crystal & space group & system & functional & remark & ΔE$_{sub}$ [eV] \\
\hline
trigonal NiRhP & P31m, #157 & selenium dopant on a phosphorus site (3-fold site), 1 in 9 & PET-OMAD-S (machine-learned potential) & - & 1.50 \\
tetragonal ZrNiGeAs & P4/nmm, #129 & platinum dopant on a nickel site, 1 in 8 & LDA & doubtful: it includes the strain energy of another functional's geometry & 0.61 \\
Ru2ZnAl3 & P4/mmm & Ag substituting for Zn, 1 in 4 & WC & doubtful: it includes the strain energy of another functional's geometry & 0.22 \\
MnFe2Ni2 & R-3m & Cu substituting for Fe, 1 in 14 & PBEsol & - & 0.25 \\
trigonal SnGe$_{12}$Si$_{3}$ & P3m1, #156 & antimony dopant on a silicon site (site 2 of 3), 1 in 9 & SevenNet-l3i5 (machine-learned potential) & - & 0.30 \\
Hf4AuC2S & P-6m2 & N substituting for C, 1 in 8 & AM05 & doubtful: it includes the strain energy of another functional's geometry & -1.55 \\
InGa5N3As3 & P3m1 & Si substituting for N (site 1 of 3), 1 in 12 & r2SCAN+rVV10 & - & 1.45 \\
orthorhombic Al$_{3}$Ga$_{4}$CuLa$_{2}$ & C222, #21 & tin dopant on a gallium site (site 2 of 3), 1 in 12 & r2SCAN+SOC & - & 0.89 \\